When the intermediate in the aqueous cleavage of the Si-Si bond of Si(SiH3)F2-SiH3 (a cluster model of silicon) by water (helped by NH3) (3 further explicit waters, etchant at 1 mol/L, associative path; at this point: adduct) is calculated with ωB97M-V/SMD//B3LYP-D4, the bond order (Wiberg) of the Si–Si linkage to the departing fragment is 0.92, the IAO partial charge of the central Si is 1.16 e, the net atomic charge of the leaving Si from IAO population analysis is 0.32 e and the Wiberg bond order of the new Si–O bond is 0.68.

When an O atom (bonded to 1 In and 3 Zn; 2.87 Å from the defect) at an O vacancy (charge 0; the missing O was bonded to 1 In and 3 Zn; nearest metals Zn at 1.6 Å, Zn at 1.7 Å, In at 2.2 Å, Zn at 2.6 Å and Zn at 3.1 Å) in amorphous In-Zn oxide (In:Zn = 1:5) is calculated with HSE06 on r²SCAN geometries (remark: such values missed their lab check; a learned potential made the glass; the sign means little, as η is near 1), the NQCC C_Q for ¹⁷O is 2.90 MHz.

We ran DFT-PBEsol on a 5-atom Al cluster on Ti(0001) (lowest form found, unreacted with the surface) (remark: the same calculation in r2SCAN+rVV10 missed its lab check; a larger cell may hold a lower, longer shape; the program warned about an electronic state; the slab's magnetism may be an artefact) and found that its cluster binding energy per atom vs. separated adatoms on the surface (positive = bound) is 0.29 eV, its energy cost of splitting off one atom as an isolated adatom is 0.48 eV, its formation energy per metal atom (reference: bulk metal) is -0.40 eV, its binding energy per atom relative to free atoms (positive = bound) is 4.21 eV and its splitting energy into 3-atom + 2-atom adsorbed clusters is 0.57 eV.

We ran r²SCAN+rVV10//rev-vdW-DF2 on the SiH3(ads) layer on NiSi(010) (Ni/Si-term., b < a < c) (surface cell area 1.16 nm²) (remark: not checked against measurements) and found that its average formation energy per adsorbate with respect to SiH4 and H2 gases, 3.5 adsorbates/nm² is -1.06 eV, its average formation energy per adsorbate with respect to SiH4 and H2 gases, 4.3 adsorbates/nm² is -1.06 eV, its average formation energy per adsorbate with respect to SiH4 and H2 gases, 5.2 adsorbates/nm² is -1.03 eV and its average formation energy per adsorbate with respect to SiH4 and H2 gases, 6.9 adsorbates/nm² is -0.87 eV.

When tetragonal (P42/nmc) Hf0.5Zr0.5O2 with Si on 6.25% of the cation sites (clamped to the polar phase's (111) plane at -3% biaxial strain, in its own lowest orientation, one quasi-random Hf15Zr15Si2O64 cell) is calculated with DFT-PBEsol (remark: the same calculation in r2SCAN+rVV10 missed its lab check; the tetragonal cell is distorted, and is tetragonal only on average), the orientationally averaged static dielectric constant, clamped cell is 24.4, the zero-frequency out-of-plane permittivity, strain-clamped, with the fourfold axis roughly 55° from the film normal is 21.9, the minimum principal static dielectric constant (clamped, constant strain) is 19.3, the ε2^S (static, ε1^S ≤ ε2^S ≤ ε3^S, principal values) is 22.3 and the greatest principal value of the static relative permittivity tensor at zero strain change is 31.4.

When an O atom (bonded to 1 Si at 1.63 Å and 2 Al at 1.78 to 2.00 Å; bonded to the added Si; 3.3 Å into the amorphous Al2O3 from the electrode's outer plane) at Si on Al's site (2.9 Å into the amorphous Al2O3 from the electrode's outer plane) in a stack of Mo(110)/a-Al2O3/Mo(110) MIM structure with 6.2 added oxygen atoms per nm² is calculated with r²SCAN ΔSCF (remark: atoms' shifts narrowly missed their lab check; one small model of the interface; the stack has a lower, rebuilt form; includes a wider rearrangement of the stack; the shift's zero is unsure by a few tenths of an eV), the O 1s core-level shift relative to the mean binding energy 3 to 5.5 Å from the metal in defect-free amorphous Al2O3 is 1.35 eV.

We ran r²SCAN+rVV10 on tBuNH2 adsorbed on hydroxylated monoclinic ZrO2(-111), with 4.5 bridging OH per nm² (molecular adsorption, coverage 0.75 nm⁻²) (remark: not checked against measurements) and found that its adsorption energy, defined as E(adsorbate/surface) − E(surface) − E(free adsorbate) is -1.44 eV.

When a single Cu adatom on Co(0001) with Cr in a quarter of its top layer is calculated with RPBE (remark: the same calculation in r2SCAN+rVV10 missed its lab check on metal adatoms; the added element's arrangement is assumed), the Ead, free-atom reference (negative for exothermic adsorption) is -2.719 eV.

We ran CCSD(T)//ωB97X-D3(BJ) on dissociative electron attachment to gas-phase Ge(SH) giving SH⁻ and Ge (remark: not checked against measurements; an atom's spin-orbit lowering may be too small) and found that its thermochemical onset at 0 K is 1.02 eV.

When Hf0.5Zr0.5O2:Al (Pca2₁, 6.25% cation-site substitution, 1.56% of O sites vacant for charge balance) (film constrained in plane to the (001) net of the polar phase, biaxially strained by +2%, own lowest-energy orientation, alloy modeled by one Hf15Zr15Al2O63 SQS) is calculated with HSE06 on r²SCAN+rVV10 geometries (remark: not checked against measurements), the E_HOMO − E_HOMO(polar Pca2_1 film), anion-aligned is -0.02 eV and the anion-aligned conduction band edge, with the polar Pca21 film's conduction band edge as zero is 0.03 eV.

When interstitial H near the interface of Si3N4 on the polar faces of GaN (0.9 Å into the amorphous Si3N4 from interface 2, the N face, (000-1), of GaN against Si3N4, bonded to 1 N at charge +1, bonded to 1 Si at charge -1, Fermi level at the VBM of GaN, against H2 molecules) is calculated with DFT-HSE06 (remark: one site in one model; not checked against measurements), the E_form(q = +1) is -3.35 eV, the E_form(q = 0) is 1.60 eV and the E_form(q = -1) is 2.86 eV.

When the reaction Ti(CH3)2* + H* → Ti(CH3)* + CH4* on N/Ti-terminated TiN(100) is calculated with r²SCAN+rVV10//rev-vdW-DF2 (remark: this method puts whole depositions too far uphill), the reaction energy with each species adsorbed separately is 0.55 eV.

We ran ωB97M-V//r²SCAN+rVV10 on tetrakis(dimethylamido)hafnium adsorbed on a full inhibitor layer of 2,2,6,6-tetramethyl-3,5-heptanedione (enol) (bound by Hthd + OH* → C11H19O2* + H2O; 1.7 per nm²) on a-HfO2 slab with 6.7 surface OH per nm² (1.19 nm² supercell) (remark: not checked against measurements; one patch of a glass that a learned potential made) and found that its energy of molecular adsorption, with negative values meaning bound is -0.76 eV.

We ran RPBE//rev-vdW-DF2 on orthorhombic V4P3 in No. 63 (remark: not checked against measurements) and found that its formation enthalpy (from solid V and black phosphorus) is -0.84 eV/atom.

When diffusion of the Al vacancy along the Σ5 (210)[001] symmetric tilt grain boundary in CsCl-type NiAl is calculated with DFT-PBEsol (remark: not checked against measurements), the segregation energy referenced to the identical defect in bulk NiAl (negative values favor segregation) is -0.27 eV.

When an N dangling bond (backed by three Ga) near the interface of Al2SiO5 on GaN(0001) (1.1 Å into the GaN from interface 2, the N face, (000-1), of GaN against Al2SiO5, total charge 0, reaction: N• + H2 → N-H + H) is calculated with HISS (remark: one path at one site in one model; the released atom ends up bonded, not free; a doubtful saddle; no saddle lies above both ends; not checked against measurements), the back-reaction barrier, Eb,rev is 0.96 eV.